First-principles data

[RPBE at r2SCAN's lattice] AlN, complex of a N self-interstitial and a N self-interstitial, charge +1, C1 symmetry, local vibrational mode: the 3rd highest of 3, shared by the defect's N and N: harmonic frequency = 1089 cm⁻¹
[HSE] Si2CN4 [Aea2], As in an interstitial position, each chemical potential set to the energy per atom of the pure element (remark: a lower state may be missing; not checked against measurements): formation energy at the VBM for charge state +3 = -0.46 eV, formation energy at the VBM for charge state +2 = 0.28 eV
[rev-vdW-DF2] α-cristobalite SiO2(101) with 4.9 single silanols per nm², band of the O-H stretch of OH bonded to Si (one mode per cell) at the reacting site before the step O-SiMe3* + WF6 → O-WF5* + SiMe3F (earlier: SiMe3(NMe2) binds at O-H and loses NMe2 as HNMe2), 1.6 nm² cell (remark: such values missed their lab check in r2SCAN+rVV10): harmonic vibrational frequency = 3653 cm⁻¹
[HSE] o-HfO2 [Pca21], complex of Ti replacing Hf and H in an interstitial position, charge -3, spin 1, about C1 symmetry, nucleus: O with 3 Hf at 2.04 to 2.32 Å, 1 H at 2.15 Å and 1 Ti at 2.25 Å, 2.25 Å from the atom with the most spin (remark: the electron may be partly the host's own): principal component of A(¹⁷O) with the smallest absolute value = 0.86 MHz, intermediate-magnitude principal value of the ¹⁷O hyperfine tensor = 2.17 MHz, ¹⁷O principal hyperfine coupling constant (largest in magnitude) = 2.79 MHz, core spin-polarisation contribution to A_iso(¹⁷O) = 0.03 MHz
[r2SCAN ΔSCF on r2SCAN+rVV10 geometries] NH2/NH-terminated β-Si3N4(0001) with 6.0 NH2 nm⁻² and 6.0 NH nm⁻², O atom (in C6H14O3V; bonded to C and V; accepting an H bond from N; one of 2 alike) of the adsorbed product of the step N-H* + VO(OiPr)3 → N-VO(OiPr)2* + iPrOH, areal coverage of 0.67 per square nanometer (remark: not checked against measurements; the product may have lower forms): core-level O 1s binding-energy shift (relative to O bonded to C and V in gaseous VO(OiPr)3) = -1.27 eV, initial-state part of the O 1s shift (relative to O bonded to C and V in gaseous VO(OiPr)3) = -0.36 eV, final-state (screening) part of the O 1s shift (relative to O bonded to C and V in gaseous VO(OiPr)3) = -0.91 eV
[HSE06 + one-dimensional multiphonon theory] GaN, complex of P replacing N and a N vacancy defect, overall spin moment 0 μB when the defect charge is +1, 1 μB when it is 0, metastable arrangement when it is +1 (remark: other routes probably dominate; such values missed their lab check badly, and real capture can be far faster): electron capture cross section by direct multiphonon emission at 300 K for the defect in charge state +1 = 9.6e-15 cm², electron capture cross section by direct multiphonon emission at 150 K for the defect in charge state +1 = 2e-14 cm², electron capture cross section by direct multiphonon emission at 450 K for the defect in charge state +1 = 6.2e-15 cm², electron trapping coefficient at 300 K via direct multiphonon emission, trap charge state +1 prior to capture = 2.5e-07 cm³/s, thermal activation energy of σn near 300 K, electron capture at q = +1 = -0.03 eV
[finite-field PBEsol] Si(110) covered with hydrogen except at the reacting site, those unreacted Si-H bonds that were held in place (7 per cell) around the step Cl* + H* → HCl(g) (at two bonded surface atoms (Si-Cl and Ge-H)), lateral cell size 1.3 nm² (remark: not checked against measurements; each bond is taken as a local mode): combined infrared band strength of their stretches prior to the step, for polarisation normal to the surface = 46 km/mol
[r²SCAN] wurtzite BeO [P63mc], B on Be's site next to a vacancy of Be, in its lowest form at each charge (remark: not checked against measurements): lowest of the three principal elastic dipole components, charge +1, Fermi level pinned to the VBM (positive = lattice dilation) = -5.2 eV, P2 (principal elastic dipole components ordered P1 ≤ P2 ≤ P3, positive = expansive), q = +1, EF = E_VBM = 0.2 eV, P_max(q = +1, EF = E_VBM), largest eigenvalue of the elastic dipole tensor (positive = expansion) = 2.4 eV
[r²SCAN] Mn solute at the CSL-matched Ir(111)‖Ti(0001) interface, 1.02 nm² of interface per solute atom, supercell with 16:13 surface cells, rotation angle 13.9°, in-plane strains in Ti of 2.7% and 2.7% (remark: not checked against measurements; an idealized interface, with no sites tried inside the Ti; the interface's composition is only metastable; a lower structure may exist; the conductor would break within itself first): surface segregation energy of the solute at the Ti fracture surface relative to a substitutional site in bulk Ir (negative = favorable) = 1.40 eV
[r²SCAN] amorphous In-Ga-Zn oxide (In:Ga:Zn = 2:1:1), O atom (bonded to 3 In and 1 Ga; 3.95 Å from the defect) at interstitial H (charge -1; as a hydroxyl; nearest metals Zn at 2.6 Å, Ga at 2.7 Å, In at 2.7 Å, In at 2.7 Å and Zn at 3.1 Å) (remark: not checked against measurements; a learned potential made the glass; it may ionize in a larger cell; metals trap two of the electrons, and in HSE06 such forms are almost never as stable as charge +1; without the cell's charged background, about 0.2 eV higher per unit of positive charge; with the core hole its sign may differ): initial-state contribution to the O 1s binding energy shift from the average over O atoms in the defect-free film = 0.10 eV, initial-state O 1s core-level binding energy shift relative to the same atom in the defect-free structure = -0.02 eV
[transition-state theory on r2SCAN+rVV10] Ge(100)-2×1 with each dimer capped by one OH and one H and all OH aligned along one side of the row, etch step (*Ge)2(*GeH)Ge(OH) + HF(g) + H2O(g) → (*Ge)2GeF(OH) + *GeH2 + H2O(g) (HF breaking the Ge-Ge dimer bond, with H2O as the proton's relay), at the Ge (initially O 1.80 Å, Ge 2.44/2.45/2.51 Å) where the 2.51 Å bond breaks, 1.28 nm² cell area (remark: this method missed its lab check on barriers; a higher saddle may lie on the way): log10 k (k in s⁻¹, reaction from the adsorbed state, 25 °C) = -20.9, log10 k (k in s⁻¹, reaction from the adsorbed state, 250 °C) = -6.0, log10 k (k in s⁻¹, reaction from the adsorbed state, 600 °C) = 1.9
[HSE06 ΔSCF on r2SCAN geometries] amorphous oxide with a metal composition of In:Ga:Zn = 5:1:6, In atom (neighbours O at 2.08, 2.08, 2.11, 2.12 and 2.25 Å; nearest metal Zn at 3.07 Å; 2.55 Å from the defect) at interstitial H (charge +1; as a hydroxyl; nearest metals In at 2.5 Å, In at 2.6 Å, In at 2.7 Å, Ga at 2.7 Å and Zn at 3.0 Å) (remark: not checked against measurements; a learned potential made the glass; without the cell's charged background, about 0.2 eV higher per unit of positive charge): ΔBE(In 3d) relative to the In mean in the defect-free film = 0.36 eV
[RPBE + harmonic transition-state theory on rescaled rev-vdW-DF2 geometries and vibrations] B out-diffusion at the Mo(100) surface, absorbed B (up to 2.15 Å deep) to adsorbed, each in its lowest-energy site, 1.3 atoms/nm² (remark: not checked against measurements; a host atom moved far off its site; metastable, as a structure with a displaced host atom lies lower; the saddle leads to a state with a displaced host atom): base-10 logarithm of the rate constant in s⁻¹ at 200 °C = 7.7, base-10 logarithm of the rate constant in s⁻¹ at 300 °C = 8.6, base-10 logarithm of the rate constant in s⁻¹ at 400 °C = 9.3
[HISS] interstitial-type O defect near the boundary of non-crystalline Al2O3 on non-crystalline SiO2, 0.9 Å deep into amorphous Al2O3 (interface 2), Q = +2 bonded to 4 Al, Q = -2 bonded to 4 Al, Fermi level at the valence band maximum of the amorphous Al2O3, with respect to O2 molecules (remark: one site in one model; the defect moves or rebonds away from this site; not checked against measurements): defect formation energy in charge state 0 = 1.07 eV, defect formation energy in charge state -2 = 5.12 eV
[HISS + one-dimensional multiphonon theory with HSE06 coupling] GaAs, Cu replacing Ga, total spin moment of 2 μB in the 0 charge state and 1 μB in the -1 charge state (remark: from an extrapolated curve; such values missed their lab check badly, and real capture can be far faster): direct non-radiative multiphonon capture cross-section for holes at 300 K, defect initially in charge state -1 = 5.5e-14 cm²
[r2SCAN+rVV10] aniline adsorbed on bare GaP(110), coverage 0.80 per nm², intact: surface distortion energy = 0.20 eV, adsorbate deformation energy = 0.07 eV, interaction energy of adsorbate and substrate frozen in their adsorbed geometries = -1.71 eV, nonlocal dispersion component of E_ads = -0.30 eV
[r2SCAN+rVV10] Sb2Te3 [R-3m], tetradymite structure, [10-10] tension, transverse and shear stresses relaxed (remark: past the first instability in r2SCAN+rVV10): true stress at 7.5% tensile strain = 3.71 GPa, true stress at 10% tensile strain = 4.43 GPa, true stress at 11.2% tensile strain = 4.50 GPa, true stress at 12.5% tensile strain = 4.60 GPa, true stress at 15% tensile strain = 5.03 GPa, true stress at 17.5% tensile strain = 5.53 GPa
[r2SCAN+rVV10 + harmonic transition-state theory on rescaled rev-vdW-DF2 geometries and vibrations] inward hopping of O at the Cu (111) facet, adsorbed oxygen at 5.9 atoms per nm² (3 per cell), only the most loosely bound atom below the surface, moving from its most favorable site at most 2.15 Å deep to the most favorable one between 2.15 and 4.3 Å deep (remark: not checked against measurements; a host atom moved far off its site; the saddle leads to a state with another adatom moved): base-10 logarithm of the rate constant in s⁻¹ at 200 °C = -1.8, base-10 logarithm of the rate constant in s⁻¹ at 300 °C = 0.6, base-10 logarithm of the rate constant in s⁻¹ at 400 °C = 2.4
[HSE06 on r2SCAN geometries] amorphous In-Zn-O with In:Zn = 1:3, O atom (bonded to 2 In and 2 Zn; 2.06 Å from the defect) at interstitial H (charge -1; as a hydroxyl; nearest metals Zn at 2.5 Å, Zn at 2.6 Å, Zn at 2.7 Å, Zn at 2.7 Å and In at 2.9 Å) (remark: such values missed their lab check; a learned potential made the glass; it may ionize in a larger cell; metals trap two of the electrons, and in HSE06 such forms are almost never as stable as charge +1; includes a lasting rearrangement of the glass): ¹⁷O quadrupole coupling C_Q (eQV_zz/h) = -2.30 MHz
[PBEsol (partly with r2SCAN force constants) + T-matrix] 3C-SiC [F-43m], Fe on Si's site, charge +2, 2 unpaired electrons (remark: not checked against measurements; the defect's scattering is probably a little low; a charged defect's resonance can depend on the cell's size; leaves out scattering by the defect's spin or reorientation; from a small supercell, whose images affect the defect strongly): ν_res, lowest resonant scattering frequency of phonons, sharp or broad, from phase shifts = 6.9 THz
[HSE06 on r2SCAN geometries] amorphous oxide with a metal composition of In:Ga:Zn = 4:2:3, In atom (with a share of the trapped electrons; neighbours O at 2.16, 2.19, 2.24 and 2.24 Å; nearest metal In at 3.16 Å; 1.96 Å from the defect) at an O vacancy holding one H (charge -1; as H on metal; the missing O was bonded to 3 In and 1 Zn; nearest metals In at 2.0 Å, In at 2.0 Å, Zn at 2.3 Å, In at 2.7 Å and Zn at 3.2 Å) (remark: such values missed their lab check, which had only other elements; a learned potential made the glass; it may ionize in a larger cell; metals trap two of the electrons, and in HSE06 such forms are almost never as stable as charge +1): ¹¹⁵In quadrupolar coupling constant C_Q = 295 MHz, electric-field-gradient (EFG) asymmetry η = 0.25
[PBEsol on HSE06 geometries] monoclinic ZrO2 [P21/c], Ge on Zr's site next to interstitial O, charge +1, spin 1/2, about C1 symmetry, nucleus: Ge with 6 O at 1.84 to 1.97 Å, part of the defect, 2.69 Å from the atom with the most spin (remark: the isotropic part lacks core polarization): isotropic ⁷³Ge hyperfine constant = 7.86 MHz, ⁷³Ge anisotropic hf coupling A_aniso (A∥ = A_iso + 2A_aniso) = -0.12 MHz
[DD-PBE0] nitrogen substituting for oxygen in amorphous gallium zinc oxide with Ga:Zn = 5:1, EF = CBM, chemical-potential references ½N2, ½O2 (remark: a learned potential made the glass; not checked against measurements, and a related check on crystals missed; a single hole may be bound too weakly): site-to-site variation (standard deviation) of ΔHf for the defect with charge 0 = 0.17 eV
[r²SCAN] amorphous oxide with a metal composition of In:Ga:Zn = 2:3:1, Ga atom (bonded to 4 O; 3.95 Å from the defect) at an O vacancy holding one H (charge -1; as H on metal; the missing O was bonded to 1 In, 1 Ga and 1 Zn; nearest metals In at 1.8 Å, Zn at 2.1 Å, Ga at 2.3 Å, In at 3.2 Å and In at 3.3 Å) (remark: such values missed their lab check; a learned potential made the glass; it may ionize in a larger cell; metals trap two of the electrons, and in HSE06 such forms are almost never as stable as charge +1; includes a lasting rearrangement of the glass): ⁷¹Ga NMR quadrupolar coupling parameter C_Q = 19.9 MHz, electric-field-gradient (EFG) asymmetry η = 0.46
[DD-PBE0] F on O's site in amorphous In-Ga-Zn oxide (In:Ga:Zn = 2:1:2) (remark: a learned potential made the glass; not checked against measurements; a lower hop is often missed; one hop doesn't show how mobile it is): σ(Ea) over sites, lowest single hop of F, q = +1 = 0.63 eV
[r2SCAN+rVV10//rev-vdW-DF2] adsorbed SiH4 → adsorbed SiH3 + adsorbed H on Co/Si-terminated CoSi(100) bearing 3.2 Me-amd ligands per nm², 1.56 nm² cell, Me-amd: N,N'-dimethylacetamidinate (remark: not checked against measurements; it may split as it lands; the layer rearranges into a lower form than its reference; the layer has a lower arrangement that the search missed; the slab's lower magnetic state isn't used): energy of reaction with all species adsorbed separately = -0.26 eV
[r2SCAN with half a core hole] a-Ga2O3, O atom (neighbours Ga at 1.82 Å (which has 5 O), Ga at 1.92 Å (5 O), Ga at 1.98 Å (5 O); 2.2 Å from the defect) at an O vacancy (charge 0; the missing O was bonded to 3 Ga; nearest metals Ga at 1.4 Å, Ga at 1.5 Å, Ga at 2.8 Å, Ga at 3.2 Å and Ga at 3.3 Å) (remark: such values missed their lab check; a learned potential made the glass): O K-edge XANES onset shift (same atom, with defect minus without) = 0.02 eV, shift of the intensity-weighted mean energy of the O K-edge absorption vs. the same atom with the defect absent = -0.58 eV
[PBE0-D3(BJ)//ωB97X-D3(BJ)] the reactant complex of the gas-phase oxidative addition Ru(dmbd)(CO)2 + H2S → RuH(dmbd)(SH)(CO)2, singlet; dmbd: 2,3-dimethylbutadiene (remark: not checked against measurements): enthalpy relative to the separated reactants at 298 K = -94.9 kJ/mol
[r²SCAN] amorphous Ga-Zn-O with Ga:Zn = 1:2, O atom (bonded to 4 Zn; 3.56 Å from the defect) at interstitial H (charge -1; as a hydroxyl; nearest metals Zn at 2.4 Å, Zn at 2.4 Å, Ga at 2.5 Å, Zn at 2.9 Å and Zn at 3.1 Å) (remark: such values missed their lab check; a learned potential made the glass; metals trap two of the electrons, and in HSE06 such forms are almost never as stable as charge +1; includes a lasting rearrangement of the glass): ¹⁷O quadrupole coupling C_Q (eQV_zz/h) = 2.48 MHz, electric-field-gradient (EFG) asymmetry η = 0.88
[RPBE//r2SCAN+rVV10] Cl-terminated Ge(110), neutral Te atom on Ge's site, 1.36 nm² slab cell (remark: r2SCAN+rVV10 missed its lab check; includes the strain of a crowded layer; the dopant has lost some of that site's bonds): E(layer 2) − E(layer 6) = -1.53 eV
[RPBE] individual Ag adatom on Ru(0001) at +1.5% (tensile) in-plane biaxial strain (remark: not checked against measurements): adatom migration barrier for hopping in the most favorable direction = 0.058 eV
[r²SCAN] amorphous oxide with a metal composition of In:Ga:Zn = 1:1:2, O atom (bonded to 1 In, 1 Ga and 1 Zn; 3.13 Å from the defect) at interstitial H (charge -1; as H on metal; nearest metals Zn at 1.7 Å, In at 2.0 Å, In at 2.8 Å, Zn at 3.1 Å and Ga at 3.4 Å) (remark: not checked against measurements; a learned potential made the glass; usually not the lowest form at this charge; without the cell's charged background, about 0.2 eV higher per unit of positive charge; with the core hole its sign may differ): initial-state contribution to the O 1s binding energy shift from the average over O atoms in the defect-free film = -0.41 eV, initial-state O 1s core-level binding energy shift relative to the same atom in the defect-free structure = -0.13 eV